{"compound": "V3S5", "space_group": "P-1", "system": "Hf_V defect (site 2 of 4), substituted fraction x = 1/12", "method": "BEEF-vdW", "remark": "doubtful: it includes the strain energy of another functional's geometry", "energy of substitution [eV]": -1.50}
{"compound": "Cr2Ti", "space_group": "Fd-3m", "system": "Si_Cr defect, substituted fraction x = 1/16", "method": "LDA", "remark": "doubtful: it includes the strain energy of another functional's geometry", "energy of substitution [eV]": -1.35}
{"compound": "AlB2-type MnB2", "space_group": "P6/mmm", "system": "Pd substituting for Mn, 1 in 8", "method": "SevenNet-0 (machine-learned potential)", "remark": "not the ground state", "energy of substitution [eV]": 1.55}
{"compound": "MgScNiCu", "space_group": "F-43m", "system": "Hf substituting for Sc, 1 in 8", "method": "r2SCAN+rVV10", "energy of substitution [eV]": 0.03}
{"compound": "Ni3PdPt2Fe2", "space_group": "P4mm", "system": "Zn_Ni defect (next to 4 Fe, 6 Ni and 2 Pd), substituted fraction x = 1/12", "method": "r2SCAN+rVV10", "remark": "doubtful: it includes the strain energy of another functional's geometry", "energy of substitution [eV]": -0.11}
{"compound": "MgCrO3", "space_group": "R-3", "system": "Bi substituting for Cr, 1 in 8", "method": "r2SCAN+rVV10", "remark": "doubtful: it includes the strain energy of another functional's geometry", "energy of substitution [eV]": 3.27}
{"compound": "Ta2O5", "space_group": "Cmmm", "system": "Ir substituting for Ta, 1 in 8", "method": "r²SCAN", "energy of substitution [eV]": 9.10}
{"compound": "rhombohedral AlLaO3", "system": "Hf_Al defect, substituted fraction x = 1/8", "method": "mBEEF", "remark": "doubtful: it includes the strain energy of another functional's geometry", "energy of substitution [eV]": 1.76}
{"compound": "Zn2Ru2LaC", "space_group": "P4/mmm", "system": "B_C defect, substituted fraction x = 1/4", "method": "r²SCAN", "energy of substitution [eV]": -0.49}
{"compound": "PdNbSi", "space_group": "Pnma", "system": "Co_Pd defect, substituted fraction x = 1/8", "method": "r2SCAN+rVV10", "energy of substitution [eV]": 0.29}
{"compound": "Sc3ZrSn2N2", "space_group": "P3m1", "system": "Mo substituting for Zr, 1 in 4", "method": "r2SCAN+SOC", "remark": "doubtful: it includes the strain energy of another functional's geometry", "energy of substitution [eV]": 2.41}
{"compound": "kesterite-type ZnCu2GeTe4", "system": "In_Zn defect, substituted fraction x = 1/4", "method": "PET-OMAD-S (machine-learned potential)", "energy of substitution [eV]": 0.40}
{"compound": "Al2Ca2O5", "space_group": "Ima2", "system": "Be_Al defect (4-fold site), substituted fraction x = 1/8", "method": "PET-OMat-S (machine-learned potential)", "energy of substitution [eV]": 2.60}
{"compound": "zincblende InAs", "space_group": "F-43m", "system": "C_As defect, substituted fraction x = 1/16", "method": "TM", "remark": "doubtful: it includes the strain energy of another functional's geometry", "energy of substitution [eV]": 2.91}
{"compound": "tetragonal GeO2", "system": "Au_Ge defect, substituted fraction x = 1/8", "method": "PBEsol", "energy of substitution [eV]": 6.52}
{"compound": "GaInSSe", "space_group": "P2/m", "system": "Cd_In defect, substituted fraction x = 1/8", "method": "LDA", "remark": "doubtful: it includes the strain energy of another functional's geometry", "energy of substitution [eV]": 0.88}
{"compound": "rock-salt PbSe", "space_group": "Fm-3m", "system": "V substituting for Pb, 1 in 16", "method": "PET-OMat-S (machine-learned potential)", "energy of substitution [eV]": 0.93}
{"compound": "Ca4OCl6", "space_group": "P6_3mc", "system": "F_O defect, substituted fraction x = 1/4", "method": "SevenNet-0 (machine-learned potential)", "energy of substitution [eV]": -1.02}
{"compound": "MoO2Cl2", "system": "N substituting for O (site 2 of 2) in a sheet, 1 in 8", "method": "PBEsol", "energy of substitution [eV]": 4.54}
{"compound": "MgNi2IrO6", "space_group": "R3", "system": "Co substituting for Ni (site 1 of 2), 1 in 8", "method": "PBEsol", "energy of substitution [eV]": -0.55}
{"compound": "MgMoN2", "space_group": "P63/mmc", "system": "V substituting for Mg, 1 in 8", "method": "GAM", "energy of substitution [eV]": 1.60}
{"compound": "TiMo3", "space_group": "Fm-3m", "system": "Sc substituting for Ti, 1 in 8", "method": "r2SCAN+SOC", "energy of substitution [eV]": 1.12}
{"compound": "Ge3N4", "space_group": "I41/amd", "system": "Ru substituting for Ge (6-fold site), 1 in 12", "method": "r2SCAN-L", "remark": "doubtful: it includes the strain energy of another functional's geometry", "energy of substitution [eV]": 1.23}
{"compound": "delafossite CuInO2", "space_group": "R-3m", "system": "Ca substituting for In, 1 in 7", "method": "PBEsol", "energy of substitution [eV]": -2.52}